compound & space group & system & experiment & method & remark & result \\
\hline
TaTi$_5$ & #189 & under uniaxial strain of +1.2% in the [0001] direction & - & PBEsol+SOC & - & density of states within about 0.2 eV of the Fermi level 1.486 states/eV per atom; energy relative to the unstrained cell 1.120 meV/atom; uniaxial stress, positive in tension 1.807 GPa \\
TaNi6Ge & P4/mmm & - & - & LAK & - & density of states within about 0.2 eV of the Fermi level 0.500 states/eV per atom \\
PtCoY$_2$ & #123 & at the lattice parameters of Y$_2$CoNi & - & v2-sregTM & - & density of states within about 0.2 eV of the Fermi level 0.431 states/eV per atom; mean Fermi velocity 6.194 10⁵ m/s; spin polarisation near the Fermi level 31.21 %; largest spin moment on one atom 1.233 μB \\
RhIrAl & Fmmm & on the lattice of RhCoAl & - & r²SCAN & - & density of states within about 0.2 eV of the Fermi level 0.593 states/eV per atom \\
AlRu$_3$Ni$_4$ & #47 & (001)-plane biaxial strain: -0.75% & - & WC & - & density of states within about 0.2 eV of the Fermi level 1.169 states/eV per atom \\
A15 AuTa$_3$ & - & (111)-plane biaxial strain: -3% & - & r²SCAN & - & density of states within about 0.2 eV of the Fermi level 1.232 states/eV per atom; mean in-plane stress, positive in tension -7.188 GPa \\
V$_2$LaSi$_2$C & #123 & [100]–[001] shear strain: +2.4% & - & PBEsol & - & density of states within about 0.2 eV of the Fermi level 0.613 states/eV per atom; energy relative to the unstrained cell 3.136 meV/atom; shear stress 2.755 GPa \\
Cd$_2$SeTe & #129 & under uniaxial strain of +1.5% in the [100] direction & - & PBEsol & - & density of states within about 0.2 eV of the Fermi level 0.338 states/eV per atom; energy relative to the unstrained cell 0.994 meV/atom; uniaxial stress, positive in tension 0.787 GPa \\
V7Cu & I4/mmm & - & - & r²SCAN & - & density of states within about 0.2 eV of the Fermi level 1.150 states/eV per atom \\
Co2PdPt4 & I4mm & - & - & r²SCAN & - & density of states within about 0.2 eV of the Fermi level 1.025 states/eV per atom; spin polarisation near the Fermi level -43.13 %; largest spin moment on one atom 2.180 μB \\
W$_3$SSe$_5$ & #8 & - & - & GFN1-xTB (tight binding) & doubtful: it relaxed to a cell whose proportions differ from the given one's by over 8% & density of states within about 0.2 eV of the Fermi level 0.334 states/eV per atom \\
ScZr2As & Cmcm & - & - & LDA & - & density of states within about 0.2 eV of the Fermi level 1.026 states/eV per atom \\
Ta$_2$Ge & #139 & at the lattice parameters of Ta$_2$Sn & - & MS-B86bl & - & density of states within about 0.2 eV of the Fermi level 0.468 states/eV per atom; mean Fermi velocity 5.186 10⁵ m/s \\
AlFe$_7$ & #139 & (001)-plane biaxial strain: +1.2% & - & PBEsol & - & density of states within about 0.2 eV of the Fermi level 1.139 states/eV per atom; spin polarisation near the Fermi level 6.81 %; largest spin moment on one atom 2.242 μB; magnetocrystalline anisotropy (positive for an easy axis) -0.010 meV/atom; magnetocrystalline anisotropy per volume (positive for an easy axis) -0.146 MJ/m³; orbital moment of the most magnetic element 0.051 μB \\
CdMo$_3$ & #223 & - & - & HISS & - & density of states within about 0.2 eV of the Fermi level 0.441 states/eV per atom \\
TaS$_2$ & #166 & 4 GPa & - & vdW-DF-cx & - & density of states within about 0.2 eV of the Fermi level 0.466 states/eV per atom; mean Fermi velocity 5.608 10⁵ m/s \\
AlCo$_2$ & #194 & - & - & vdW-DF-cx & - & density of states within about 0.2 eV of the Fermi level 1.745 states/eV per atom; spin polarisation near the Fermi level -61.64 %; largest spin moment on one atom 1.188 μB \\
Ge7Si2C & R3m & - & - & HSE06 & - & density of states within about 0.2 eV of the Fermi level 0.045 states/eV per atom \\
Co$_2$TiZr & #225 & -2.4% equibiaxial strain in (111), other strain components zero & - & WC & - & density of states within about 0.2 eV of the Fermi level 1.182 states/eV per atom; mean Fermi velocity 2.859 10⁵ m/s; spin polarisation near the Fermi level 2.28 %; largest spin moment on one atom 0.698 μB \\
Al$_4$CoCu$_2$ & #123 & - & - & r²SCAN & - & density of states within about 0.2 eV of the Fermi level 0.397 states/eV per atom; shear modulus (Hill average) 75.06 GPa; Young's modulus (Hill average) 189.8 GPa; elastic constant C11 256.3 GPa; elastic constant C12 41.89 GPa; elastic constant C13 99.63 GPa \\
CuHfF$_6$ & #166 & at the lattice parameters of HfAgF$_6$ & - & TASK & - & density of states within about 0.2 eV of the Fermi level 0.535 states/eV per atom; spin polarisation near the Fermi level -100 %; largest spin moment on one atom 0.811 μB \\
Ni$_3$Co & #139 & at the lattice parameters of PtNi$_3$ & - & PBEsol & - & density of states within about 0.2 eV of the Fermi level 1.542 states/eV per atom; spin polarisation near the Fermi level -77.24 %; shear modulus (Hill average) 78.05 GPa; Young's modulus (Hill average) 194.3 GPa; elastic constant C11 195.6 GPa; elastic constant C12 91.22 GPa \\
CrB-type TaB & - & - & - & LDA & - & density of states within about 0.2 eV of the Fermi level 0.210 states/eV per atom; mean Fermi velocity 6.643 10⁵ m/s \\
Nb5Ag2 & I4/mmm & +2.4% biaxial strain in the (110) plane & - & PBEsol & - & density of states within about 0.2 eV of the Fermi level 0.894 states/eV per atom; energy relative to the unstrained cell 12.16 meV/atom; mean in-plane stress, positive in tension 4.710 GPa \\
Mo3Fe2 & P4/mmm & - & - & BEEF-vdW & - & density of states within about 0.2 eV of the Fermi level 0.927 states/eV per atom; spin polarisation near the Fermi level 34.28 %; largest spin moment on one atom 1.915 μB \\
cubic perovskite BaMoO3 & Pm-3m & - & shear modulus 94 GPa (cubic perovskite) & PBEsol & - & density of states within about 0.2 eV of the Fermi level 0.375 states/eV per atom; shear modulus (Hill average) 102.3 GPa; Young's modulus (Hill average) 261.3 GPa; elastic constant C11 356.0 GPa; elastic constant C12 114.8 GPa; elastic constant C44 91.66 GPa \\
Lu$_3$As$_2$Se & #164 & at the lattice parameters of Sc$_3$As$_2$Se & - & r²SCAN & - & density of states within about 0.2 eV of the Fermi level 0.208 states/eV per atom \\
Cu$_2$GeTe$_3$ & #71 & - & - & PBEsol & - & density of states within about 0.2 eV of the Fermi level 0.474 states/eV per atom \\
GaHf$_3$C & #221 & - & - & r2SCAN+SOC & - & density of states within about 0.2 eV of the Fermi level 0.455 states/eV per atom \\
Ta$_2$PtS$_2$Se$_4$ & #156 & at the lattice parameters of HfTa$_2$S$_2$Se$_4$ & - & TM & - & density of states within about 0.2 eV of the Fermi level 0.744 states/eV per atom \\
NbMn2Fe & P4/mmm & on the lattice of NbRu2Fe & - & r²SCAN & - & density of states within about 0.2 eV of the Fermi level 1.061 states/eV per atom; mean Fermi velocity 3.158 10⁵ m/s; spin polarisation near the Fermi level -53.35 %; largest spin moment on one atom 3.148 μB \\
RhMo & #123 & (001)-plane biaxial strain: -0.8% & - & PBEsol+SOC & - & density of states within about 0.2 eV of the Fermi level 0.547 states/eV per atom; mean Fermi velocity 7.035 10⁵ m/s \\